Computed values

tetragonal Rb4NaAgLi2Te4 (space group I-42m, tetragonal); optB86b-vdW (remark: doubtful: it includes the strain energy of another functional's geometry); formation energy from the elements: -1.0 eV/atom